Crystal & System & Theory & Remark & Result \\
\hline
free pair of neutral palladium and antimony atoms & most stable electronic state found & scalar-relativistic r²SCAN & - & E$_{HOMO}$ at R = 1.4 Å -5.08 eV; E$_{HOMO}$ at R = 1.5 Å -4.91 eV; E$_{HOMO}$ at R = 1.6 Å -4.81 eV; E$_{HOMO}$ at R = 1.8 Å -4.65 eV; E$_{HOMO}$ at R = 2 Å -4.71 eV; E$_{HOMO}$ at R = 2.2 Å -4.84 eV \\
the reaction SiN(CH3)2* + H* → HN(CH3)2* + Si* on Si-terminated tetragonal WSi2(112) & - & harmonic transition-state theory on r²SCAN+rVV10//rev-vdW-DF2 & the same calculation in rev-vdW-DF2 missed its lab check on barriers; the saddle is only one stage's, and another may be higher; DFT didn't follow the whole path & log₁₀(k$_{1}$/s⁻¹), forward step, per site with θ = 1 for each adsorbed reactant, T = 200 °C 0.9; log₁₀(k$_{1}$/s⁻¹), forward step, per site with θ = 1 for each adsorbed reactant, T = 300 °C 3.1; log₁₀(k$_{1}$/s⁻¹), forward step, per site with θ = 1 for each adsorbed reactant, T = 400 °C 4.6; 300 °C reverse rate constant per site at unit coverages, log10(k/s⁻¹) 3.6 \\
CH$_{3}$CH$_{2}$CH$_{2}$CH$_{3}$ on the Ni/Si-terminated NiSi(010) surface (b < a < c setting) & - & optB88-vdW//rev-vdW-DF2 & the same calculation in rev-vdW-DF2 missed its lab check & adsorbate binding energy (negative = attractive) -0.49 eV; formation energy (reference species: CH$_{4}$(g), H$_{2}$(g)) 1.47 eV \\
bare W(110) versus amorphous Si3N4 with 4.3 NH2 and 4.3 NH per nm² & initial uptake of tetrakis(dimethylamido)hafnium after the inhibitor butanal (100 Pa; a full layer wherever it stays), precursor at 10 Pa & transition-state theory on r²SCAN+rVV10 (no better than guessing on published processes) & this method missed its lab check on sticking probabilities; first steps on ideal surfaces, not a film's selectivity; one patch of a glass that a learned potential made; the slab has a lower form; this approach missed its lab check on selectivity; uptake on W(110) may be too high & log10 of the relative uptake rate on W(110) versus Si$_{3}$N$_{4}$ at 150 °C -17.0; log10 of the relative uptake rate on W(110) versus Si$_{3}$N$_{4}$ at 250 °C -14.1; log10 of the relative uptake rate on W(110) versus Si$_{3}$N$_{4}$ at 350 °C -12.0 \\
the gas-phase reaction Al(CH3)2Cl → Al(CH2)Cl + CH4 & - & rev-vdW-DF2//PBE0-D3(BJ) & not checked against measurements & ΔH$_{r}$(T = 298 K) 267.7 kJ mol⁻¹ \\
hydrolytic Si–N scission by liquid H2O in a Si(NH$_{2}$)$_{2}$(OH)-NH$_{2}$ cluster representing silicon nitride & neat H₂O, associative path, 3 added explicit H₂O & DLPNO-CCSD(T)/CBS//B3LYP-D4 plus ωB97M-V/SMD solvation & this method missed its lab check; the change with temperature is unreliable; ωB97M-V's Si-N barriers are far below those from measured etch rates & base-10 logarithm of the per-bond Eyring rate (s⁻¹) in neat water at 80 °C 1.6; base-10 logarithm of the per-bond Eyring rate (s⁻¹) in neat water at 160 °C 2.1 \\
gas-phase dissociative ionization e⁻ + GaMe2(NH2) → GaMe(NH2) + CH3⁺ + 2 e⁻ & - & PBE0-D3(BJ)//ωB97X-D3(BJ) & not checked against measurements & thermodynamic threshold (T = 0 K) 13.17 eV \\
chlorine-covered silicon (001) 2×1 surface & reaction AsH3(g) + Cl* → AsH2* + HCl(g) (exchange with a surface group; the two bonds swap partners) at a surface Ge atom next to Ge, 2.36 nm² supercell & HSE06-D3(BJ)//r²SCAN+rVV10 & not checked against measurements; includes a rearrangement after desorption & overall reaction barrier, maximum energy rise from any state to a subsequent state, including product desorption 0.69 eV \\
cubic Laves phase Al$_{2}$Lu & r2SCAN-optimized geometry & r²SCAN + Boltzmann transport with a constant mean free path & this method missed its lab check & effective carrier density derived from the magnitude of the averaged Hall coefficient at 295 K 2.13 ×10²² cm⁻³; Hall mobility μ$_{H}$ at 295 K per nanometer of mean free path 2.08 cm²/Vs \\
amorphous In-Ga-Zn-O (In:Ga:Zn = 1:1:2) & Ga atom (bonded to 4 O; 3.07 Å from the defect) at interstitial H (charge -1; as a hydroxyl; nearest metals Zn at 2.3 Å, In at 2.5 Å, In at 2.8 Å, Zn at 2.8 Å and Ga at 3.1 Å) & DFT (r2SCAN) & not checked against measurements; a learned potential made the glass; it may ionize in a larger cell; metals trap two of the electrons, and in HSE06 such forms are almost never as stable as charge +1; includes a lasting rearrangement of the glass; without the cell's charged background, about 0.2 eV higher per unit of positive charge; with the core hole its sign may differ & Ga 1s binding energy shift without final-state effects, relative to the Ga average in the defect-free film -0.19 eV; Ga 1s binding energy shift without final-state effects, relative to the same atom in the absence of the defect 0.05 eV \\
the reaction Rh(CH2CHCH)* → Rh* + CH2CHCH* on Rh(211) & - & optB88-vdW//rev-vdW-DF2 & the same calculation in rev-vdW-DF2 missed its lab check; the saddle has no imaginary mode on a rigid slab & forward activation barrier from the adsorbed reactant 0.43 eV \\
monoclinic HfO$_{2}$ & $\mathrm{As_{i}}$ & DD-RSH-CAM & a lower state may be missing; this method missed its lab check & max. stable charge state q 5 e; lowest stable charge state -3 e \\